Q: What does r2SCAN meta-GGA give for GaAl<sub>3</sub>InSb<sub>5</sub> [Cm, monoclinic]?
A: The ρ is 4.768 g/cm^3, the average nearest-neighbor distance ⟨d<sub>NN</sub>⟩ is 2.683 angstrom, the a is 22.96 angstrom, the b is 4.418 angstrom, the c lattice constant is 6.238 angstrom and the conventional unit-cell parameter β is 105.7 deg.